A random substitutional alloy of In₅.₂₅Ga₁.₇₅Te₁₀ (space group R32) was studied in hybrid DFT (HSE06), where its computed SOC-corrected band gap equals 1.70 eV, its computed direct band gap equals 1.79 eV and its computed band gap bowing parameter equals -0.06 eV.

A random substitutional alloy of Ca₀.₀₂₂Zn₀.₉₇₈Se (space group F4̄3m) was studied in hybrid DFT (HSE06), where its computed SOC-corrected band gap equals 2.31 eV and its computed band gap bowing parameter equals 1.26 eV.

A random substitutional alloy of Cu₀.₉Ag₀.₁AlO₂ (space group R3̄m) was studied in hybrid DFT (HSE06), where its computed SOC-corrected band gap equals 3.35 eV.

Within hybrid DFT (HSE06), a random substitutional alloy of HfSe₀.₀₄₂O₁.₉₅₈ (space group P2₁/c) is found to have a computed SOC-corrected band gap of 4.29 eV.

Within hybrid DFT (HSE06), a random alloy of AgAl0.875Ga0.125Se2 (space group I-42d) is found to have a computed SOC-corrected band gap of 2.13 eV and a computed band gap bowing parameter of 0.32 eV.

Within hybrid DFT (HSE06), a random alloy of Cu2ZnSn0.25Ge0.75S4 (space group I-4) is found to have a computed SOC-corrected band gap of 1.71 eV and a computed band gap bowing parameter of 0.21 eV.

A random substitutional alloy of CuSc₀.₉Al₀.₁O₂ (space group R3̄m) was studied in hybrid DFT (HSE06), where its computed SOC-corrected band gap equals 3.56 eV, its computed direct band gap equals 3.65 eV and its computed band gap bowing parameter equals 0.75 eV.

A random substitutional alloy of In₀.₅Al₃.₅C₃ (space group R3̄m) was studied in hybrid DFT (HSE06), where its computed SOC-corrected band gap equals 2.06 eV.